Computed values

According to a learned potential, which relaxed it where DFT didn't, monoclinic Cd2As3I [Cc, #9] has an equilibrium volume predicted by a machine-learned interatomic potential of 29.23 A^3/atom, a ML-potential formation energy at its own relaxed geometry of -0.158 eV per atom and an energy relative to competing phases after MLIP-only relaxation of 120 meV atom⁻¹.
According to a learned potential, which relaxed it where DFT didn't, NaPtH3 [Pm-3m] has an equilibrium volume predicted by a machine-learned interatomic potential of 9.13 A^3/atom, a ML-potential formation energy at its own relaxed geometry of -0.241 eV per atom and an energy relative to competing phases after MLIP-only relaxation of 84 meV atom⁻¹.
According to a learned potential, which relaxed it where DFT didn't, LuNiCd4 [Cmcm] has an equilibrium volume predicted by a machine-learned interatomic potential of 20.16 A^3/atom, a ML-potential formation energy at its own relaxed geometry of -0.190 eV per atom and an energy relative to competing phases after MLIP-only relaxation of 40 meV atom⁻¹.
At the a learned potential, which relaxed it where DFT didn't level, LuAg2Ga2 [I4/mmm] shows an equilibrium volume predicted by a machine-learned interatomic potential of 18.79 A^3/atom, a ML-potential formation energy at its own relaxed geometry of -0.301 eV per atom and an energy relative to competing phases after MLIP-only relaxation of 96 meV atom⁻¹.
At the a learned potential, which relaxed it where DFT didn't level, trigonal SrBa2S2 [P-3m1, #164] shows an equilibrium volume predicted by a machine-learned interatomic potential of 36.50 A^3/atom, a ML-potential formation energy at its own relaxed geometry of -1.875 eV per atom and an energy relative to competing phases after MLIP-only relaxation of 104 meV atom⁻¹.
At the a learned potential, which relaxed it where DFT didn't level, hexagonal Sc2CP [P63/mmc, #194] shows an equilibrium volume predicted by a machine-learned interatomic potential of 15.36 A^3/atom, a ML-potential formation energy at its own relaxed geometry of -0.947 eV per atom and an energy relative to competing phases after MLIP-only relaxation of 165 meV atom⁻¹.
According to a learned potential, which relaxed it where DFT didn't, cubic Be2PtNi [Fm-3m, #225] has an equilibrium volume predicted by a machine-learned interatomic potential of 9.97 A^3/atom, a ML-potential formation energy at its own relaxed geometry of -0.658 eV per atom and an energy relative to competing phases after MLIP-only relaxation of -37 meV atom⁻¹.
At the a learned potential, which relaxed it where DFT didn't level, orthorhombic In4Sr5N2 [Immm, #71] shows an equilibrium volume predicted by a machine-learned interatomic potential of 26.24 A^3/atom, a ML-potential formation energy at its own relaxed geometry of -0.561 eV per atom and an energy relative to competing phases after MLIP-only relaxation of 16 meV atom⁻¹.
According to a learned potential, which relaxed it where DFT didn't, tetragonal GaCuPt4Ge [P4/mmm, #123] has an equilibrium volume predicted by a machine-learned interatomic potential of 14.77 A^3/atom, a ML-potential formation energy at its own relaxed geometry of -0.462 eV per atom and an energy relative to competing phases after MLIP-only relaxation of 6 meV atom⁻¹.
At the a learned potential, which relaxed it where DFT didn't level, hexagonal Nb2Hf3SiSb3 [P63/mcm, #193] shows an equilibrium volume predicted by a machine-learned interatomic potential of 19.25 A^3/atom, a ML-potential formation energy at its own relaxed geometry of -0.586 eV per atom and an energy relative to competing phases after MLIP-only relaxation of 115 meV atom⁻¹.
At the a learned potential, which relaxed it where DFT didn't level, trigonal BeIr2Ge2 [P-3m1, #164] shows an equilibrium volume predicted by a machine-learned interatomic potential of 14.32 A^3/atom, a ML-potential formation energy at its own relaxed geometry of -0.244 eV per atom and an energy relative to competing phases after MLIP-only relaxation of 173 meV atom⁻¹.
According to a learned potential, which relaxed it where DFT didn't, NbWO5 [Amm2] has an equilibrium volume predicted by a machine-learned interatomic potential of 13.33 A^3/atom, a ML-potential formation energy at its own relaxed geometry of -2.420 eV per atom and an energy relative to competing phases after MLIP-only relaxation of 85 meV atom⁻¹.
At the a learned potential, which relaxed it where DFT didn't level, rhombohedral La2CaSi2Te2 [R-3m, #166] shows an equilibrium volume predicted by a machine-learned interatomic potential of 27.34 A^3/atom, a ML-potential formation energy at its own relaxed geometry of -1.367 eV per atom and an energy relative to competing phases after MLIP-only relaxation of 16 meV atom⁻¹.
At the a learned potential, which relaxed it where DFT didn't level, orthorhombic Pt2GeTe2 [Pbcn, #60] shows an equilibrium volume predicted by a machine-learned interatomic potential of 21.35 A^3/atom, a ML-potential formation energy at its own relaxed geometry of -0.333 eV per atom and an energy relative to competing phases after MLIP-only relaxation of 115 meV atom⁻¹.
At the a learned potential, which relaxed it where DFT didn't level, Rb2LuZn3Sn3 [P3m1] shows an equilibrium volume predicted by a machine-learned interatomic potential of 29.68 A^3/atom, a ML-potential formation energy at its own relaxed geometry of -0.265 eV per atom and an energy relative to competing phases after MLIP-only relaxation of 82 meV atom⁻¹.
According to a learned potential, which relaxed it where DFT didn't, rhombohedral CoMo2P3 [R-3m, #166] has an equilibrium volume predicted by a machine-learned interatomic potential of 13.58 A^3/atom, a ML-potential formation energy at its own relaxed geometry of -0.493 eV per atom and an energy relative to competing phases after MLIP-only relaxation of 160 meV atom⁻¹.